Calculated properties

α-cristobalite SiO2(101) with 4.9 single silanols per nm², surface O atom (bonded to Si, and to Mo of the adsorbate; 0.1 Å above the adsorbate-free surface's top heavy atom) beside the adsorbed product of the step O-MoOCl3* + NH3 → O-MoOCl2(NH2)* + HCl (earlier: MoOCl4 binds at O-H and loses Cl as HCl), coverage 0.61 per nm²; r2SCAN on r2SCAN+rVV10 geometries (remark: the product may have lower forms); Bader charge of O (ground state) -1.34 e; Bader charge of O (with the core hole, counting its charge) -0.81 e
distorted form of the adsorbate-free c-TaN(100) surface, O atom (bonded to C, and to Ta of the surface; accepting an H bond from O) of intact adsorbed hexafluoroacetylacetone (enol), surface coverage 0.65 nm⁻²; r2SCAN on r2SCAN+rVV10 geometries (remark: the thin slab distorts; the surface is metastable, as it has a lower form); Bader charge of O (ground state) -1.23 e; Bader charge of O (with the core hole, counting its charge) -0.74 e; adsorbate's gain of Bader electrons with the core hole (which overstates the charge transfer) 0.55
beta-Ga2O3 (C2/m), N on O's site, charge -1, on the O site with 4 Ga at 1.87 to 2.07 Å; DFT (r2SCAN); Bader charge of O (mean over 2 atoms 3.0 Å from the defect's centre) -1.30 e; Bader charge of O (mean over 2 atoms 3.1 Å from the defect's centre) -1.31 e
bare Cu(111), O atom (in OH; bonded to H, and to 2 Cu of the surface) of reacted H2O2 (split into 2 × OH (on Cu)), coverage 1.14 per nm²; r2SCAN on r2SCAN+rVV10 geometries (remark: other products may be lower); Bader charge of O (ground state) -1.19 e; Bader charge of O (with the core hole, counting its charge) -0.82 e; adsorbate's gain of Bader electrons with the core hole (which overstates the charge transfer) 0.48
hydroxylated α-Al2O3(0001) termination with 15.3 μ-OH/nm², surface O atom (bonded to H and Al, and to Sn of the adsorbate; donating 2 H bonds to O; 0.4 Å above the adsorbate-free surface's top heavy atom) beside intact adsorbed SnBr4, surface coverage 0.73 nm⁻²; r2SCAN on r2SCAN+rVV10 geometries (remark: a bond of the surface opens); Bader charge of O (ground state) -1.39 e; Bader charge of O (with the core hole, counting its charge) -0.92 e
orthorhombic Hf0.5Zr0.5O2 slab between the (111) surfaces of two TiN electrodes, with a further 5.6 O atoms per square nanometre, O atom (bonded to 2 Hf at 2.10 to 2.20 Å and 2 Ti at 2.23 to 2.41 Å; 2.3 Å from the defect's centre; 1.5 Å into the orthorhombic Hf0.5Zr0.5O2 from the electrode's outer plane that the polarization points towards) at a Ti vacancy (in the electrode's outer plane that the polarization points towards) in a stack; DFT (r2SCAN) (remark: one small model of the interface; the oxide has a head-to-head domain wall); Bader charge of O (ground state) -1.39 e; gain of electrons on the atom with a core hole (in the bands within about 1 eV of the Fermi level) 0.00
ZrO2(-111) (monoclinic, hydroxylated, bridging OH at 4.5 nm⁻²), surface O atom (bonded to Zr, and to Zr of the adsorbate; accepting an H bond from O; 0.4 Å above the adsorbate-free surface's top heavy atom) beside the adsorbed product of the step O-Zr(NEtMe)3* + H2O → O-Zr(NEtMe)2(OH)* + HNEtMe (earlier: Zr(NEtMe)4 binds at O-H and loses NEtMe as HNEtMe), surface coverage 0.75 nm⁻²; r2SCAN on r2SCAN+rVV10 geometries (remark: the product may have lower forms); Bader charge of O (ground state) -1.24 e; Bader charge of O (with the core hole, counting its charge) -0.77 e
clean In2O3(111) (bixbyite, space group Ia-3), surface O atom (bonded to H and 3 In; 0.1 Å above the adsorbate-free surface's top heavy atom) beside reacted EtSH (split into C2H5S (on In) and H (on O)), surface coverage 0.56 nm⁻²; r2SCAN on r2SCAN+rVV10 geometries (remark: other products may be lower); Bader charge of O (ground state) -1.32 e; Bader charge of O (with the core hole, counting its charge) -1.00 e